{"compound": "α-cristobalite SiO2(101) with 4.9 single silanols per nm²", "system": "band of the C-C stretch of CH2 bonded to two C (mixed with the bend of CH bonded to two C and Ir; the 4th highest in wavenumber of 4 such; one mode per cell) at the reacting site after the step O-H* + Ir(EtCp)(cod) → O-Ir(cod)* + EtCpH (cod = 1,5-cyclooctadiene), 1.6 nm² cell", "method": "rev-vdW-DF2", "remark": "such values missed their lab check in r2SCAN+rVV10; the product may have lower forms", "ω_harm [cm-1]": 774}
{"compound": "otherwise H-passivated Si(001)-(2×1) surface", "system": "band of the antisymmetric deformation of SiH3 bonded to Ge (2 modes per cell) at the reacting site after the step SiH3CH3(g) → SiH3* + CH3* (at the two atoms of one dimer (bare Si and bare Ge)), 2.4 nm² surface cell", "method": "r2SCAN+rVV10", "remark": "the product may have lower forms", "harmonic freq. (intensity-weighted avg.) [cm-1]": 939, "vibrational wavenumber in the harmonic approximation with hydrogen exchanged for deuterium [cm-1]": 673}
{"compound": "(0001) face of beta-Si3N4 carrying 6.0 NH2 sites and 6.0 NH sites per nm²", "system": "band of the free N-H stretch of hydrogen-bonded NH2 bonded to Hf and Si (one mode per cell) at the reacting site after the step N-HfCl2(NH2)* + NH3 → N-HfCl(NH2)2* + HCl (earlier: HfCl4 binds at N-H and loses Cl as HCl, then NH3 replaces the grafted group's Cl with NH2, releasing HCl), 1.5 nm² surface cell", "method": "PBEsol", "remark": "such values missed their lab check in r2SCAN+rVV10; the product may have lower forms", "ω_harm [cm-1]": 3370}
{"compound": "CaF2", "space_group": "No. 225", "system": "O_F–O_F, charge 0, D2h symmetry, local vibrational mode: the 3rd highest of 3", "method": "r²SCAN", "remark": "may lie within the host's longitudinal optical band", "harmonic vibrational wavenumber [cm-1]": 451}
{"compound": "a-InGaZnO4 (6.9 OH/nm²)", "system": "band of the Ga-F stretch of F bonded to Ga and W (mixed with the W-O stretch of OH bonded to Ga and W; one mode per cell) at the reacting site before the step O-WF5* + H2O → O-WF4(OH)* + HF (earlier: WF6 binds at O-H and loses F as HF), 1.2 nm² surface cell", "method": "r2SCAN+rVV10", "remark": "such values missed their lab check in r2SCAN+rVV10; one small patch, and a learned potential made the glass", "ω_harm [cm-1]": 467, "vibrational wavenumber in the harmonic approximation with hydrogen exchanged for deuterium [cm-1]": 468}
{"compound": "hydroxylated α-Al2O3(0001) surface with 15.3 bridging OH groups per nm²", "system": "band of the antisymmetric deformation of SiH3 bonded to O (mixed with the O-Si stretch of SiH3 bonded to O; 2 modes per cell) at the reacting site after the step O-H* + SiH3(NSi2H6) → O-SiH3* + disilazane, 1.4 nm² surface cell", "method": "r2SCAN+rVV10", "remark": "such values missed their lab check in r2SCAN+rVV10; the product may have lower forms", "harmonic freq. (intensity-weighted avg.) [cm-1]": 957, "vibrational wavenumber in the harmonic approximation with hydrogen exchanged for deuterium [cm-1]": 694}
{"compound": "wurtzite GaN", "space_group": "No. 186", "system": "F_i–In_Ga, charge -1, Cs symmetry, local vibrational mode: the 3rd highest of 7 found about its light atoms, mostly of atoms other than the defect's F", "method": "HSE06 at r2SCAN's lattice", "remark": "further local modes may be missing", "harmonic vibrational wavenumber [cm-1]": 793}
{"compound": "cubic diamond (C)", "system": "H_i–Mg_C, charge -1, Cs symmetry, local vibrational mode: the 3rd highest of 4, mostly of atoms other than the defect's H and Mg", "method": "RPBE at r2SCAN's lattice", "remark": "may depend on the cell's size and k-points", "harmonic vibrational wavenumber [cm-1]": 1368}